Calculated properties

1. Ta5WCo4 (space group P4/mmm): GGA-PBEsol (remark: without LO-TO splitting) highest phonon wavenumber at q = 0 (without LO–TO splitting) 211 cm^-1